Formula  Method  Remark  Result
free-standing hexagonal BN monolayer with one B atom replaced by Sb  r2SCAN+rVV10  depends on the cell's size; a lower bound, as the guest's own compounds aren't counted; not checked against measurements  formation energy when neutral (B-rich, with Sb from solid Sb) 4.64 eV; formation energy when neutral (N-rich, with Sb from solid Sb) 1.95 eV
interstitial N inside the layer in free-standing monolayer 2H-MoS2  HSE06  the same atoms are lower as another defect; not checked against measurements  formation energy when neutral (from N2 gas) 4.26 eV
Se-site W in free-standing 2H-WSe2 single layer  rev-vdW-DF2  not checked against measurements  formation energy when neutral (from bcc W and solid Se) 6.18 eV; formation energy when neutral (W-rich) 5.44 eV; formation energy when neutral (Se-rich) 7.66 eV
free-standing 1T-PtSe2 ML with NH in place of one Se atom  HSE06  a hybrid suits the metal reservoir poorly; not checked against measurements  formation energy when neutral (from N2 gas, H2 gas and solid Se) 1.60 eV